Computed values

formula, space group, system, functional, result
orthorhombic Ni34Zn12N11, "Cmmm, No. 65", -, r2SCAN meta-GGA, E_form -0.17 eV per atom
La2PdGa, Amm2, -, r2SCAN meta-GGA, mass density 7.02 g/cm3; energy above the convex hull of competing phases 61 meV per atom; cohesive energy Ec 4.41 eV per atom; DOS(EF) 1.20 per eV per atom
orthorhombic Nb3S4, "Pnnm, No. 58", -, r2SCAN+rVV10, mass density 5.52 g/cm3; energy above the convex hull of competing phases 35 meV per atom; cohesive energy Ec 5.94 eV per atom; DOS(EF) 0.34 per eV per atom
Ba3PN, Pnma, -, r2SCAN meta-GGA, calculated band gap 0.59 eV
Ta2MoTe6, C2/m, -, r2SCAN+D4, E_form -0.37 eV per atom
tetragonal RbIr4GaAl2Ge, "P4/nmm, No. 129", -, r2SCAN+rVV10, mass density 11.16 g/cm3; energy above the convex hull of competing phases 4 meV per atom; cohesive energy Ec 5.73 eV per atom; DOS(EF) 0.16 per eV per atom
trigonal Cs2Au, "P-3m1, No. 164", (0001)-oriented surface, r2SCAN+rVV10, surface energy γ 0.12 J/m^2
Sr2PbO4-type manganese orthogermanate, -, -, r2SCAN+U, net magnetic moment μ 0.00 Bohr magnetons per atom
orthorhombic PrTh3Al8, "Pmmn, No. 59", -, r2SCAN meta-GGA, K0 83 GPa
YAcS3, Pnma, -, r2SCAN+rVV10, G-modulus 31 GPa; tensile modulus 82 GPa
Ba4Mg4SbAs3F4, P4mm, (112) surface, r2SCAN meta-GGA, surface energy γ 0.53 J/m^2
orthorhombic distrontium germanide, -, (0 0 1)-oriented surface, r2SCAN meta-GGA, non-dissociative CH4 adsorption energy with the r2SCAN functional -0.13 eV
orthorhombic CuAl2BO6, "Pnma, No. 62", (1 0 1)-oriented surface, r2SCAN+U, surface energy γ 1.27 J/m^2
monoclinic Na2RuO3, "C2/c, No. 15", -, HSE06 hybrid DFT, calculated minimum direct band gap 2.14 eV
tetragonal strontium gallium tantalate, "I4/m, No. 87", (1 2 1)-oriented surface, r2SCAN meta-GGA, surface energy γ 1.42 J/m^2
orthorhombic HgCd2Te3, "Cmc21, No. 36", -, r2SCAN+rVV10, mass density 6.45 g/cm3; energy above the convex hull of competing phases 8 meV per atom; cohesive energy Ec 2.21 eV per atom